RuAl (Pm-3m), step along [011] on the Al-ended (100) surface, unreconstructed, one layer high, from the vicinal (6 -1 1) surface with terraces 12.6 Å wide, second lowest-energy edge termination in PBEsol at midway chemical potentials, whose least coordinated atom is Al with 4 neighbours, with 1 more Al atom per period than the crystal and its terraces would have by LDA on rescaled PBEsol geometries (remark: such dipoles came out smaller than the few measured ones) -> step-edge dipole p$_{step}$ per unit cell along the step (positive if the work function drops) -0.623 D
Al (Fm-3m), A step (close-packed, with a square microfacet) on the (111) surface, unreconstructed, one layer high, from the vicinal (335) surface with terraces 9.0 Å wide by r2SCAN+rVV10 on rescaled PBEsol geometries (remark: such dipoles came out smaller than the few measured ones) -> step-edge dipole p$_{step}$ per unit cell along the step (positive if the work function drops) -0.076 D